compound & space group & functional & excess of the least direct gap over the band gap by DD-r2SCANH [eV] \\
\hline
rhombohedral GaAlO$_3$ & R$\bar{3}$, rhombohedral & DD-r2SCANH with spin-orbit coupling & 0.12 \\